{"formula": "LuSi", "sg": "Cmcm, No. 63", "xc": "r2SCAN", "remark": "doubtful", "ρ_calc [g cm⁻³]": 8.503, "mean nearest-neighbour distance [Å]": 2.665, "a [Å]": 4.139, "c [Å]": 3.745, "Lu-site bond length averaged over the 7 nearest neighbours [Å]": 2.918, "experiment": "density 8.461 g/cm³ (X-ray), a = 4.15, c = 3.75 Å (on the paper's own axes)"}